DFT results

Q: What does r2SCAN+rVV10 give for Mn2VSe3 in P21/m?
A: The interlayer spacing in the crystal is 5.99 angstrom and the min. interlayer contact length is 3.77 angstrom.

Q: What does r2SCAN+rVV10 give for NbTe5 in Cmcm, No. 63?
A: The interlayer spacing in the crystal is 7.26 angstrom and the min. interlayer contact length is 4.15 angstrom.